{"formula": "single Au adatom on a free-standing 2H-WSe2 monolayer biaxially strained by −2% (compressive)", "xc": "HSE06", "remark": "not checked against measurements", "binding energy of the free neutral atom to the sheet (positive if bound) [eV]": 0.40}